DFT results

Task: estimate the hybrid DFT (HSE06) result for intermetallic Ti$_5$NbZn$_6$ (Immm).
Answer: calculated band gap 0.00 eV

Task: estimate the DFT-PBEsol result for CdMg$_2$HgS$_3$Se (Amm2).
Answer: calculated band gap 1.12 eV

Task: estimate the DFT-PBEsol result for the (101) surface of TaCu5 (P4/mmm) (7.8 Å film).
Answer: calculated band gap 0.00 eV

Task: estimate the r2SCAN+SOC result for an intermetallic Nb$_3$Pd$_2$(101) slab (I4/mmm) (thickness t = 8.3 Å).
Answer: calculated band gap 0.00 eV

Task: estimate the hybrid DFT (HSE06) result for the (010) surface plane of tantalum titanium carbide (Ta$_2$Ti$_3$C$_5$) (Immm) (thickness t = 8.7 Å).
Answer: calculated band gap 0.00 eV

Task: estimate the hybrid DFT (HSE06) result for the (11-20) surface of Mg2LaAs2 (P-3m1) (10.9 Å film).
Answer: calculated band gap 0.00 eV

Q: What does DFT-PBEsol give for ScSbS$_2$ (C2/c)?
A: The calculated band gap is 0.00 eV.

Task: estimate the hybrid DFT (HSE06) result for a freestanding sheet of vanadium manganese bromide (V$_2$MnBr$_6$) (C2/m) (N = 2 layers) (remark: not the ground state).
Answer: calculated band gap 3.45 eV

Q: What does hybrid DFT (HSE06) give for the (101) surface plane of scandium rhodium platinum boride (Sc$_2$Rh$_4$Pt$_2$B) (I4/mmm) (thickness t = 18.4 Å)?
A: The calculated band gap is 0.00 eV.

Task: estimate the HISS result for the (100) surface plane of zirconium gold carbide (Zr$_2$AuC) (Cmcm) (thickness t = 4.9 Å).
Answer: calculated band gap 0.00 eV

Task: estimate the hybrid DFT (HSE06) result for niobium oxide (Nb$_2$O$_5$) (Pbam).
Answer: calculated band gap 3.91 eV
Measurements on Nb2O5 (phase not stated) find a band gap of 3.4 eV (approximate).

Q: What does hybrid DFT (HSE06) give for Cs2CoSeSF (P3m1)?
A: The calculated band gap is 1.99 eV.